Computed values

Sc3NiZn8 (R3m); r²SCAN; mean Bader basin volume (Sc): 12.0 Å³; mean Bader basin volume (Ni): 17.2 Å³; mean Bader basin volume (Zn): 16.7 Å³
La2Pd3CuSn4 (P-4m2); r²SCAN; mean Bader basin volume (La): 23.5 Å³; mean Bader basin volume (Pd): 22.7 Å³; mean Bader basin volume (Cu): 17.0 Å³; mean Bader basin volume (Sn): 23.1 Å³
Ti2SiAs3 (P-4m2); r²SCAN; mean Bader basin volume (Ti): 10.0 Å³; mean Bader basin volume (Si): 15.1 Å³; mean Bader basin volume (As): 20.6 Å³
CrCuS4Zr (P2/m); r²SCAN; mean Bader basin volume (Cu): 11.6 Å³; mean Bader basin volume (Cr): 9.9 Å³; mean Bader basin volume (Zr): 12.1 Å³; mean Bader basin volume (S): 23.5 Å³
IrO3Sr (P-1); r²SCAN; mean Bader basin volume (Sr): 15.6 Å³; mean Bader basin volume (Ir): 12.2 Å³; mean Bader basin volume (O): 11.8 Å³
CoMgRhSi (F-43m); r²SCAN; mean Bader basin volume (Mg): 4.5 Å³; mean Bader basin volume (Co): 13.3 Å³; mean Bader basin volume (Rh): 18.9 Å³; mean Bader basin volume (Si): 13.0 Å³
La2Ag2SnSi (P3m1); r²SCAN; mean Bader basin volume (La): 23.3 Å³; mean Bader basin volume (Ag): 23.9 Å³; mean Bader basin volume (Sn): 30.5 Å³; mean Bader basin volume (Si): 26.9 Å³
Fr3TlF6 (P21/c); r²SCAN; mean Bader basin volume (Fr): 41.5 Å³; mean Bader basin volume (Tl): 15.1 Å³; mean Bader basin volume (F): 18.0 Å³
AuCoLa6Rh2 (R3); r²SCAN; mean Bader basin volume (La): 29.2 Å³; mean Bader basin volume (Co): 25.4 Å³; mean Bader basin volume (Rh): 31.2 Å³; mean Bader basin volume (Au): 34.3 Å³
Ge6La4Zn7 (C2/m); r²SCAN; mean Bader basin volume (La): 22.6 Å³; mean Bader basin volume (Zn): 16.9 Å³; mean Bader basin volume (Ge): 24.6 Å³
AgAu6 (R-3); r²SCAN; mean Bader basin volume (Ag): 15.7 Å³; mean Bader basin volume (Au): 17.9 Å³
Co3Ga2Tb (P6/mmm); r²SCAN; mean Bader basin volume (Tb): 16.4 Å³; mean Bader basin volume (Co): 14.0 Å³; mean Bader basin volume (Ga): 15.2 Å³
CeI2O (R3m); r2SCAN+rVV10; mean Bader basin volume (Ce): 17.5 Å³; mean Bader basin volume (O): 12.2 Å³; mean Bader basin volume (I): 39.7 Å³
Li4Ba2GeSi (Pmm2); r²SCAN; mean Bader basin volume (Li): 4.2 Å³; mean Bader basin volume (Ba): 33.6 Å³; mean Bader basin volume (Ge): 57.6 Å³; mean Bader basin volume (Si): 57.7 Å³
C2Ce2Na2O12SiTi (P-1); r2SCAN+U; mean Bader basin volume (Na): 8.5 Å³; mean Bader basin volume (Ce): 17.1 Å³; mean Bader basin volume (Ti): 6.8 Å³; mean Bader basin volume (Si): 2.8 Å³; mean Bader basin volume (C): 3.0 Å³; mean Bader basin volume (O): 14.6 Å³
C22H26N4O2S2 (P-1); r2SCAN+rVV10; mean Bader basin volume (C): 9.3 Å³; mean Bader basin volume (H): 6.0 Å³; mean Bader basin volume (O): 18.2 Å³; mean Bader basin volume (N): 13.2 Å³; mean Bader basin volume (S): 32.3 Å³
PdPt2Si2Y (P-3m1); r²SCAN; mean Bader basin volume (Y): 14.8 Å³; mean Bader basin volume (Pd): 14.9 Å³; mean Bader basin volume (Pt): 24.0 Å³; mean Bader basin volume (Si): 11.8 Å³
La8RuAu5 (I-4); r²SCAN; mean Bader basin volume (La): 24.7 Å³; mean Bader basin volume (Ru): 30.1 Å³; mean Bader basin volume (Au): 35.3 Å³
MgMnGa2 (P4/mmm); r²SCAN; mean Bader basin volume (Mg): 5.7 Å³; mean Bader basin volume (Mn): 15.9 Å³; mean Bader basin volume (Ga): 21.6 Å³
Li2MoO3 (C2/m); r2SCAN+U; mean Bader basin volume (Li): 3.0 Å³; mean Bader basin volume (Mo): 10.3 Å³; mean Bader basin volume (O): 13.3 Å³
CrRuSiV (F-43m); r²SCAN; mean Bader basin volume (V): 9.4 Å³; mean Bader basin volume (Cr): 10.8 Å³; mean Bader basin volume (Ru): 16.9 Å³; mean Bader basin volume (Si): 12.9 Å³
AgGd3Rh2 (P4/mmm); r²SCAN; mean Bader basin volume (Gd): 17.7 Å³; mean Bader basin volume (Rh): 25.3 Å³; mean Bader basin volume (Ag): 27.1 Å³
Sc6CSe3 (P21/c); r²SCAN; mean Bader basin volume (Sc): 13.6 Å³; mean Bader basin volume (C): 22.6 Å³; mean Bader basin volume (Se): 29.2 Å³
AgAlAu2Sr (I-4m2); r²SCAN; mean Bader basin volume (Sr): 18.9 Å³; mean Bader basin volume (Ag): 20.8 Å³; mean Bader basin volume (Au): 29.5 Å³; mean Bader basin volume (Al): 12.5 Å³
Br8CsNpTl2 (P2/m); r2SCAN+U; mean Bader basin volume (Cs): 39.5 Å³; mean Bader basin volume (Tl): 32.0 Å³; mean Bader basin volume (Np): 19.7 Å³; mean Bader basin volume (Br): 42.0 Å³
C6H4BClFIO2 (P-1); r2SCAN+rVV10; mean Bader basin volume (F): 15.2 Å³
Cl2O7Sm2Ta2 (C2/m); r²SCAN; mean Bader basin volume (Sm): 15.0 Å³; mean Bader basin volume (Ta): 9.3 Å³; mean Bader basin volume (O): 12.8 Å³; mean Bader basin volume (Cl): 24.7 Å³
Cs2CdNp3S8 (Cm); r2SCAN+rVV10; mean Bader basin volume (Cs): 39.6 Å³; mean Bader basin volume (Cd): 18.1 Å³; mean Bader basin volume (Np): 19.1 Å³; mean Bader basin volume (S): 32.9 Å³
Li2C2O2N8·4H2O (P-1); r2SCAN+rVV10; mean Bader basin volume (Li): 3.1 Å³; mean Bader basin volume (C): 7.2 Å³; mean Bader basin volume (O): 16.3 Å³; mean Bader basin volume (N): 11.7 Å³; mean Bader basin volume (H): 1.9 Å³
Cu2PdTiZn (P21/m); r²SCAN; mean Bader basin volume (Ti): 10.0 Å³; mean Bader basin volume (Pd): 17.3 Å³; mean Bader basin volume (Cu): 13.4 Å³; mean Bader basin volume (Zn): 13.3 Å³
Co2Si4Ti3 (C2/m); r²SCAN; mean Bader basin volume (Ti): 10.1 Å³; mean Bader basin volume (Co): 13.5 Å³; mean Bader basin volume (Si): 16.1 Å³
BeP2O6 (P21/c); r²SCAN; mean Bader basin volume (Be): 1.4 Å³; mean Bader basin volume (P): 2.8 Å³; mean Bader basin volume (O): 16.2 Å³